| Crystal | Space group | Functional | Remark | Result |
|---|---|---|---|---|
| Be(BH4)2 | C2/c, monoclinic | r²SCAN+rVV10 | - | ⟨V_Bader⟩(Be) 1.8 Å3; ⟨V_Bader⟩(B) 3.6 Å3; ⟨V_Bader⟩(H) 9.5 Å3 |
| Rb3SbS4 | Pnma, orthorhombic | r²SCAN+rVV10 | - | ⟨V_Bader⟩(Rb) 28.9 Å3; ⟨V_Bader⟩(Sb) 18.8 Å3; ⟨V_Bader⟩(S) 37.6 Å3 |
| Mn2TeSe3 | Pm, monoclinic | r²SCAN+rVV10 | - | volume dependence of the magnetic moment, ∂ln m/∂ln V 0.36; bulk modulus (K) 33.4 GPa |
| BaSr2Si3O9 | P-1, triclinic | DFT-r2SCAN | - | Pugh's ratio B/G 1.95; longitudinal acoustic velocity 5.52 km/s; transverse elastic wave velocity vt 3.05 km/s; average speed of sound 3.40 km/s; Debye temperature θD 415 K; minimum phonon thermal conductivity 1.1 W/(m K) |
| InSn2Sb | I-42d | r²SCAN+rVV10 | - | mean atomic volume 35 Å³/atom |
| Fe5Rh2Pd2 | C2/m | DFT-r2SCAN | - | calculated bandgap energy 0.0 eV |
| Ta5Nb2Fe | Pbam, orthorhombic | DFT-r2SCAN | - | net spin moment 0.0 μ_B/atom |
| Rb3Mo2Cl9 | P63/mmc, hexagonal | r²SCAN+U+rVV10 | - | principal component of the electric field gradient at the molybdenum site -0.128 ×10²¹ V/m²; electric field gradient asymmetry η at the molybdenum nucleus 0.15; absolute value of eQV_zz/h at the molybdenum nucleus 0.068 MHz; max. NQR freq. (Mo) 0.020 MHz |
| WAl5 | P6322, hexagonal | DFT-r2SCAN | - | principal component of the electric field gradient at the tungsten site 15.0 ×10²¹ V/m²; electric field gradient asymmetry η at the tungsten nucleus 0.00 |
| Ag7ZnGa2Sn2 | Cmmm | DFT-r2SCAN | - | interband imaginary permittivity ε″ at 3 eV 7.3; interband imaginary permittivity ε″ at 5 eV 4.0 |
| lanthanum cobalt oxyphosphide | P4/nmm, tetragonal | DFT-r2SCAN | - | ratio of absorption cross-section to particle volume for a small sphere suspended in water at wavelengths of 400 to 700 nm 19 μm²/μm³; ratio of absorption cross-section to particle volume for a small sphere suspended in water at wavelengths of 700 to 1350 nm 7.4 μm²/μm³ |
| DyFeTeO6 | P-31c, trigonal | r²SCAN+U shifted to the HSE06 gap | 4f levels left out | direct absorption onset at α = 1 μm⁻¹ 3.92 eV; calculated optical absorption onset relative to Eg 0.05 eV; direct absorption onset at α = 10 μm⁻¹ 4.60 eV; direct absorption coefficient at 589 nm 0.00 per μm; maximum theoretical PV efficiency for a 0.5-micrometer-thick absorber (direct absorption only) 0.1 % |
| C2H6KO6P | P21/c, monoclinic | r²SCAN+rVV10 | - | mean atomic volume 10 Å³/atom |
| MoPt3Si4 | Pnma, orthorhombic | DFT-r2SCAN | - | free-carrier plasma energy without interband screening 3.19 eV; minimum unscreened plasma energy over polarizations 2.22 eV; lowest-energy plasmon 21.19 eV; fraction of incident sunlight absorbed by an opaque specimen 54 %; daylight transmittance of a 10 nm film 28 %; width of the hyperbolic frequency range 0.00 eV |
| Rb3WF6 | P4/mnc | r²SCAN+U | - | calculated bandgap energy 2.8 eV |
| Y3NiAu | C2/m, monoclinic | DFT-r2SCAN | - | net spin moment 0.1 μ_B/atom |